First-principles data

| crystal | symmetry | theory | remark | elastic constant C44 [GPa] |
|---|---|---|---|---|
| rhombohedral MnCdSeTe | #166 | PET-OMat-S (machine-learned potential) | doubtful: it relaxed to a cell whose proportions differ from the given one's by over 8% | 21.84 |